Calculated properties

Compound; Symmetry; Method; Result
AsGa6P5; R3, No. 146; TASK; "strong-absorption edge at α = 10 × 10⁴ cm⁻¹ 3.458 eV; 589 nm reflectivity 25.89 %; index of refraction n for 589 nm light 3.072; 589 nm extinction coefficient 0.001; index of refraction n for 193 nm light 2.232; 193 nm extinction coefficient 3.022"
FNa3Te; Pm-3m, No. 221; GGA-PBEsol; "strong-absorption edge at α = 10 × 10⁴ cm⁻¹ 3.223 eV; 589 nm reflectivity 16.40 %; index of refraction n for 589 nm light 2.361; 589 nm extinction coefficient 0.003; index of refraction n for 193 nm light 1.651"